At the DFT-HSE06 level, a substitutional Ta impurity at the Ti site in TiMnPtAl (space group F-43m) (1 of 8 replaced) shows a calculated largest gap near EF of 1.026 eV and a calculated HOMO-LUMO gap of 0.000 eV. At the DFT-HSE06 level, Ga₄Al₂N₃P₃ (space group P2) (remark: doubtful: the cell isn't fully relaxed) shows a calculated largest gap near EF of 0.381 eV and a calculated HOMO-LUMO gap of 0.381 eV. At the MGGAC level, Cs2SiH6 (space group P-3m1) shows a calculated largest gap near EF of 3.400 eV and a calculated HOMO-LUMO gap of 3.400 eV. According to DFT-HSE06, a substitutional Ag impurity at the Cd site in CdSnGe₂O₇ (space group Imma) (1 of 4 replaced) (remark: doubtful: the cell's symmetry or starting geometry may have kept it from a lower structure) has a calculated largest gap near EF of 1.847 eV and a calculated HOMO-LUMO gap of 1.847 eV.